Simulation summary

* α-cristobalite SiO2(101) slab with single (Q3) silanols at a coverage of 4.9 nm⁻², S atom (in C2H7HfO2S; bonded to H and Hf; accepting an H bond from O) of the adsorbed product of the step O-Hf(OMe)3* + H2S → O-Hf(OMe)2(SH)* + MeOH (earlier: Hf(OMe)4 monomer binds at O-H and loses OMe as MeOH), adsorbate coverage of 0.61 per nm²: PBEsol ΔSCF on r2SCAN+rVV10 geometries (remark: its lab check passed, but had no case like this; the product may have lower forms) core-level S 2p3/2 binding energy (from the vacuum level of the adsorbate-free surface, calibrated to one measured line) 168.05 eV
* zinc-blende ZnS(110), with one H2S for each top Zn, a third of them split into SH and H, surface S atom (bonded to H and Zn, and to Hf of the adsorbate; 0.3 Å below the adsorbate-free surface's top heavy atom; one of 2 alike) beside the adsorbed product of the step S-H* + HfCl4 → S-HfCl3* + HCl, coverage 0.82 per nm²: PBEsol ΔSCF on r2SCAN+rVV10 geometries (remark: its lab check passed, but had no case like this; the surface is metastable, as it has a lower form; the product may have lower forms) core-level S 2p3/2 binding energy (from the vacuum level of the adsorbate-free surface, calibrated to one measured line) 167.17 eV, core-level S 2p3/2 binding-energy shift (relative to the substrate's own line) 0.70 eV
* pristine Rh(111), S atom (bonded to 2 H, and to 2 Rh of the surface) of intact adsorbed H2S, adsorbate coverage of 1.01 per nm²: r2SCAN ΔSCF on r2SCAN+rVV10 geometries (remark: at best metastable, as a reacted form is lower) core-level S 2p3/2 binding energy (from the Fermi level, calibrated to one measured line) 164.22 eV
* H-terminated Si(100)-(2×1) (one H per dimer atom), S atom (in ClOS; bonded to O and Cl) of reacted SOCl2 (split into ClOS (on Si) and Cl (on Si)), adsorbate coverage of 0.85 per nm²: HSE06 ΔSCF on r2SCAN+rVV10 geometries (remark: its lab check passed, but had no case like this; other products may be lower; less sure, as electrons probably drifted into a level that the hole pulls down) core-level S 2p3/2 binding energy (from the vacuum level of the adsorbate-free surface, calibrated to one measured line) 169.51 eV
* pristine Ru(0001), S atom (in C4H4S; bonded to C, and to 2 Ru of the surface) of reacted thiophene (rearranged), adsorbate coverage of 0.99 per nm²: RPBE ΔSCF on r2SCAN+rVV10 geometries (remark: its lab check passed, but had no case like this; other products may be lower) core-level S 2p3/2 binding energy (from the Fermi level, calibrated to one measured line) 162.43 eV
* hydroxylated monoclinic ZrO2(-111), with 4.5 bridging OH per nm², S atom (in C2H5S; bonded to C, and to 2 Zr of the surface) of the adsorbed product of the step OH* + EtSH → SEt* + H2O, coverage 0.75 per nm²: r2SCAN ΔSCF on r2SCAN+rVV10 geometries (remark: its lab check passed, but had no case like this; the product may have lower forms) core-level S 2p3/2 binding energy (from the vacuum level of the adsorbate-free surface, calibrated to one measured line) 166.02 eV
* OH-terminated amorphous InGaZnO4 (6.9 OH nm⁻²), S atom (in SH; bonded to H, and to Zn of the surface; accepting 2 H bonds from O, donating an H bond to O) of reacted H2S (split into SH (on Zn) and H (on O)), adsorbate coverage of 0.86 per nm²: PBEsol ΔSCF on r2SCAN+rVV10 geometries (remark: its lab check passed, but had no case like this; one small patch, and a learned potential made the glass; the surface is metastable, as it has a lower form; other products may be lower) core-level S 2p3/2 binding energy (from the vacuum level of the adsorbate-free surface, calibrated to one measured line) 166.59 eV
* Ir(111), with a quarter layer of O in fcc hollows (2×2), S atom (bonded to 2 O, and to O of the surface) of intact adsorbed SO2, coverage 0.98 per nm²: r2SCAN ΔSCF on r2SCAN+rVV10 geometries (remark: a bond of the surface opens) core-level S 2p3/2 binding energy (from the Fermi level, calibrated to one measured line) 165.61 eV